Computed values

Crystal	System	Theory	Remark	Harmonic wavenumber [cm-1]
ZB ZnS(110) at a coverage of 1 H2S per top-layer Zn (2/3 as H2S*, 1/3 as SH* + H*)	band of the wag of SH2 bonded to Zn (mixed with the rock of SH2 bonded to Zn; the lower in wavenumber of 2 such; one mode per cell) at the reacting site after the step S-H* + HfCl4 → S-HfCl3* + HCl, 1.2 nm² cell	rev-vdW-DF2	the product may have lower forms	456